Calculated properties

We ran DFT-r2SCAN on Ti substituting for W at the (211) twin boundary in C11b WSi2 (substituting on the most open W site, one solute atom per 0.85 nm²) (remark: not checked against measurements) and found that its segregation energy from a substitutional site in bulk WSi2 (negative if bound) is -0.43 eV.

When Al substituting for W at the coincidence interface of tetragonal WSi2(110) with Ta-terminated WC-type TaN(0001) (one solute atom per 0.71 nm², matched at 4:9 surface cells, rotated by 0.2°, TaN strained by 3.1% and 2.3%) is calculated with DFT-r2SCAN (remark: not checked against measurements; an idealized interface, with no sites tried inside the TaN), the segregation energy from a substitutional site in bulk WSi2 (negative if bound) (most stable site) is -2.12 eV.

We ran DFT-r2SCAN on Al replacing Si at the coincidence heterointerface of the tetragonal polymorph of WSi2, (110) face, and the Ti-terminated (111) face of TiN (most compressed Si site substituted (one solute per 0.71 nm²), 4:9 commensurate cells, misorientation 0.2°, TiN strains 1.2% and 0.4%) (remark: not checked against measurements; an idealized interface, with no sites tried inside the TiN) and found that its segregation energy from a substitutional site in bulk WSi2 (negative if bound) is 0.49 eV.

We ran RPBE on an Cu atom replacing W at the coincident-lattice interface between tetragonal WSi2(110) and the Si-terminated (111) face of 3C-SiC (areal solute density 1/0.71 nm⁻², commensurate 4:9 surface cells, θ = 0.2°, ε(SiC) = -1.7%, -2.5%) (remark: not checked against measurements; an idealized interface, with no sites tried inside the SiC) and found that its segregation energy from a substitutional site in bulk WSi2 (negative if bound) (most stable site) is -1.62 eV.